First-principles data

| formula | symmetry | system | functional | remark | result | expt. |
|---|---|---|---|---|---|---|
| Fe₃P₂O₁₀ | C2/m | uniaxial strain ε = +1% along [100] | GGA-PBE | - | average volume per atom 11.7 Å³/atom | - |
| GeSnSe₄ | - | freestanding sheet, both in-plane lattice constants changed by +0.8% | GGA-PBE | - | calculated smallest direct gap 0.456 eV | - |
| WMoSe₂Te₂ | P6̄m2 | - | rev-vdW-DF2 | doubtful | m_e* 0.48 m0 | - |
| Ru₄Ge₃Pb | R3 | - | r2SCAN meta-GGA | doubtful: so small a gap may close between the k-points | calculated band-gap energy 0.04 eV | - |
| AlVO₄ (aluminum vanadate) | P4̄2₁m | at a pressure of 16 GPa | GGA-PBEsol | - | a 4.462 Å; cell length c 5.322 Å; volumetric mass density 4.447 g/cc; mean nearest-neighbor separation 1.777 Å; min. Al–1NN distance 1.774 Å; maximum first-shell bond length around aluminum 1.774 Å | - |
| K2AuFeH6 | P4/mmm | - | PET-OMat-S (machine-learned potential) | - | K_0 36 GPa | - |
| cubic MgTi₂O₄ | - | -1.6% biaxial strain parallel to (001) | GFN1-xTB (tight binding) | - | DOS near E_F (about ±0.4 eV) 0.936 states/eV per atom; strain energy E_s 1.063 meV per atom; mean in-plane stress σ_∥ (positive = tensile) -1.456 GPa | - |
| Mn₄GaAlB₄ (manganese gallium aluminum boride) | C2/m | +0.5% biaxial strain parallel to (010) | CHGNet 0.3.0 (machine-learned potential) | - | average volume per atom 9.5 Å³/atom | - |
| HfNbAlC (hafnium niobium aluminum carbide) | P6̄m2 | - | GGA-PBEsol | - | average volume per atom 15.3 Å³/atom | - |
| ScBN2 | Cm | -2% biaxial strain in the (001) plane | CHGNet 0.3.0 (machine-learned potential) | - | average volume per atom 9.5 Å³/atom | - |
| VPtTe₄ (vanadium platinum telluride) | P2/m | (100)-plane biaxial strain: +3%, cell clamped out of plane | DFT-LDA | - | magnetization M 0.27 μ_B/atom | - |
| rock-salt zinc oxide | Fm3̄m | -1.6% biaxial strain parallel to (001) | GLLB-SC | doubtful | harmonic mean of the directional hole effective masses 0.792 m0 | unstrained ZnO (wurtzite, P63mc): hole mass 0.6 m_e (298 K) |
| orthorhombic perovskite rubidium niobate | - | uniaxial strain ε = +1.2% along [001] | GW (G0W0@PBE) | - | calculated band-gap energy 3.69 eV | - |
| HfZrNb₂O₈ (hafnium zirconium niobium oxide) | Pmm2 | +1% biaxial strain parallel to (001) | GGA-PBEsol | - | average volume per atom 10.8 Å³/atom | - |
| ScLuAl₂O₆ (scandium lutetium aluminum oxide) | I4̄2m | - | GGA-PBE | - | formation energy -3.15 eV per atom | - |
| InGaSeTe | Fmmm | +1.5% uniaxial strain along [010] | GGA-PBEsol | - | maximum first-shell bond length around gallium 2.647 Å | - |